{"compound": "MgAlGe (210)", "space_group": "Pnma", "system": "slab: large", "method": "RPBE", "Ead of Cl using RPBE [eV]": -1.38, "adsorption energy of OH calculated with the RPBE functional [eV]": -1.30, "Cl adsorption energy minus OH adsorption energy (RPBE) [eV]": -0.07}